Simulation summary

| Formula | Symmetry | Case | Theory | Remark | Result | experiment |
|---|---|---|---|---|---|---|
| YRu2GeSi | I4mm | - | DFT-PBEsol | - | formation energy per atom -0.81 eV/atom | - |
| FeCoSi2 | P4/mmm | - | DFT-PBEsol | - | mean atomic volume 10.3 Å³ per atom | - |
| tetragonal Li<sub>2</sub>MnSnSe<sub>4</sub> | I-4 | - | DFT-PBEsol | - | isotropic shear modulus μ (Hill approximation) 11.46 GPa; modulus of elasticity (Hill average) 30.86 GPa; largest atomic spin magnetic moment 4.134 μB; Voigt-Reuss-Hill Poisson ratio ν<sub>VRH</sub> 0.346; v<sub>L</sub> (polycrystal) 3.397 km/s; transverse wave speed c<sub>T</sub> in a polycrystalline solid 1.648 km/s | - |
| monoclinic MgZn<sub>3</sub>S<sub>2</sub>SeTe | Pm | - | vdW-DF3-opt1 | - | mean atomic volume 23.0 Å³ per atom | - |
| tetragonal K<sub>2</sub>Na<sub>2</sub>OSe | P4mm | -1.6% biaxial strain in the (100) plane | DFT (LDA) | - | mean atomic volume 20.2 Å³ per atom | - |
| TaNbC | P31m | - | PBEsol+DMFT | - | calculated bandgap 0.00 eV | - |
| hexagonal ScTiN | P-6m2 | - | DFT-PBEsol | without LO-TO splitting | highest Γ-point phonon frequency 621 cm⁻¹ | - |
| beta-Ga2O3 | C2/m | -1% biaxial strain in the (001) plane | DFT-r2SCAN | - | calculated bandgap 3.12 eV | unstrained Ga2O3 (C2/m): band gap = 4.8 eV |